crystal & space group & case & functional & third-order anharmonic force in classically sampled thermal configurations as a percent of the harmonic force & four-phonon scattering as a percentage of all scattering of heat-carrying phonons & percentage contribution of tunneling to thermal conductivity \\
\hline
Cu2ZnMnTe4 & I-42m & at 300 K & r2SCAN+rVV10 & 27 & 25 & 2 \\